Computed values

Ge$_3$Si$_3$Sn$_2$ [Cm, no. 8]; DFT (LDA); electronic density of states near the Fermi level (within about 0.4 eV): 0.058 states/eV per atom